| Compound | Symmetry | Functional | Result |
|---|---|---|---|
| Ni₁₂SiSb₃ | P4/mmm, tetragonal | r²SCAN | volume 12.0 Å³/atom |
| HfTi₅Rh₆ | Immm, orthorhombic | r²SCAN | magnetic moment 0.00 μB/atom |
| Ca5Ni | Pnma | r²SCAN | nearest neighbours (Ca–Ni) 2.83 Å |
| PbFeO₄ | P2/c, monoclinic | HSE06 | calculated band gap 1.33 eV |
| K₄TcO₅ | I4, tetragonal | HSE06 | calculated least direct gap 2.33 eV |
| CaLa6Y | P4/mmm | r²SCAN | volume 38.9 Å³/atom |
| Sc₂Zr₄Ti | R3m, rhombohedral | r²SCAN | Curie Weiss temperature 35 K |
| La₃CoBi | Pm, monoclinic | r2SCAN+rVV10 | states at the Fermi level per eV per atom of its element (La 5d) 0.61; states at the Fermi level per eV per atom of its element (La 4f) 0.067; states at the Fermi level per eV per atom of its element (Co 3d) 0.47; states at the Fermi level per eV per atom of its element (Bi 6s) 0.012; states at the Fermi level per eV per atom of its element (Bi 6p) 0.076 |
| SrY₃Fe | Pm3̄m, cubic | r²SCAN | magnetic moment 0.02 μB/atom |
| Hf₂ON₂ | Cc, monoclinic | r²SCAN | electron effective mass 1.30 m_e |
| Sr₃Ga₃Si | C2/m, monoclinic | r²SCAN | states at the Fermi level 0.44 per eV per atom |
| LaIr₂Zn₄ | P4₂/mnm, tetragonal | r²SCAN | volume 17.2 Å³/atom |
| TlCaInCl6 | P-31c | r2SCAN+rVV10 | field gradient Vzz (In) -0.36 ×10²¹ V/m²; field gradient's asymmetry (In) 0.00; quadrupole coupling size (In) 6.80 MHz; highest NQR line (In) 1.13 MHz; field gradient Vzz (Cl) 10.4 ×10²¹ V/m²; field gradient's asymmetry (Cl) 0.47 |
| RhPd₂In₄ | I4/mmm, tetragonal | r²SCAN | field gradient Vzz (In) 14.1 ×10²¹ V/m²; field gradient's asymmetry (In) 0.44; quadrupole coupling size (In) 263 MHz; highest NQR line (In) 43.1 MHz |
| NbPt₉Cu₂ | P4/mmm, tetragonal | r²SCAN | interband ε2 (0.5 eV) 100; interband ε2 (0.75 eV) 70; interband ε2 (1 eV) 52; interband ε2 (1.25 eV) 41; interband ε2 (1.5 eV) 43; interband ε2 (2 eV) 37 |
| W₂MoMn₃B₄ | Amm2, orthorhombic | r²SCAN | states at Fermi level with spin-orbit coupling 0.31 per eV per atom |